First-principles data

| crystal | system | theory | remark | binding energy offset of the hafnium 4f7/2 photoemission peak from the substrate's own peak [eV] | initial-state term of ΔEB(Hf 4f7/2) relative to the substrate line [eV] | final-state (screening) contribution to the Hf 4f7/2 binding energy shift from the substrate line [eV] |
|---|---|---|---|---|---|---|
| bare monoclinic HfO2(001) | surface Hf atom (bonded to 5 O and H, and to C of the adsorbate; 0.8 Å below the adsorbate-free surface's top heavy atom) beside intact adsorbed AlEt3, coverage 0.95 per nm² | r²SCAN ΔSCF on r²SCAN+rVV10 geometries | its lab check passed, but had no case like this; the surface is metastable, as it has a lower form; at best metastable, as a reacted form is lower; less sure for a transition metal in a compound | 0.07 | 0.09 | -0.02 |